| Crystal | Case | Method | Remark | Calculated hole-induced band gap change in the pristine host (jellium model, equal carrier density) [eV] | Upward shift of the absorption onset energy (pristine host, same hole density, uniform neutralising background) [eV] | Conductivity effective mass of the undoped host with an equal hole concentration in jellium [m_0] | Unscreened plasma energy of the pristine host with as many holes and a uniform compensating background charge [eV] |
|---|---|---|---|---|---|---|---|
| GaAs (F-43m) at 6.25% Be occupancy of the Ga site (1.4×10²¹ Be atoms per cm³) | neutral dopants in a periodic supercell, undoped r2SCAN lattice parameters, without SOC | TASK on r²SCAN geometries | the same calculation in HSE06 missed its lab check | 0.013 | 0.648 | 0.429 | 2.10 |